r2SCAN meta-GGA predicts that interstitial Na at the threading screw (c-type) dislocation in ZnO (No. 186) ([0001] Burgers vector, [0001] line, energetically preferred core among those found, defect–defect distance along the line 10.4 Å) (remark: this method missed its lab check in Si; the core shifts or is rebuilt, so it depends on the defects' spacing) has a binding energy to the dislocation (positive if they attract, Fermi level 0.1 eV above the valence band) of 2.01 eV and a binding energy to the dislocation (positive if they attract, Fermi level 1.17 eV above the valence band) of 2.01 eV.
DD-r2SCAN gives Zn substituting for Zr in monoclinic ZrO$_2$ (No. 14) (net magnetization 1 μB (q = -1), 0 μB (q = -2)) (remark: one charge is never the lowest (negative U); such values missed their lab check) a vertical emission energy if radiative (electron capture at charge -1) of 3.05 eV and a vertical photoionization energy (electron release from charge -2) of 5.68 eV.